MnV₃O₅ (P2₁/m, monoclinic) / r²SCAN+U / density: 5.27 g/cm³ / energy above competing phases: 38 meV/atom
Co2TiGa (Fm-3m) / r²SCAN / net moment: 0.00 μB/atom; vs measured: saturation moment per atom 0.205 μB (L2_1)
Ba₂CoSbO₆ (P4mm, tetragonal) / HSE / largest atomic moment: 2.88 μB / magnetisation: 0.00 T / lead of parallel spins over the best other order: -91 meV per magnetic atom
NaTlS₂ (I4/mcm, tetragonal) / r²SCAN / volume: 23.3 Å³/atom